Simulation summary

Q: What does r2SCAN meta-GGA give for Ti$_3$ScN$_4$ (#65)?
A: The enthalpy of formation is -1.97 eV per atom.

Q: What does HSE06+D3 give for Ga$_2$Cu$_2$Te$_3$Se (#5)?
A: The enthalpy of formation is -0.40 eV per atom.

Task: estimate the r2SCAN meta-GGA result for AlF3 (Pm-3m).
Answer: enthalpy of formation -3.86 eV per atom
When AlF3 (R-3c) is measured, the formation enthalpy is -1491 kJ/mol (298 K).

Q: What does r2SCAN meta-GGA give for Fe$_4$Hf$_4$Ge$_7$ (#139)?
A: The enthalpy of formation is -0.43 eV per atom.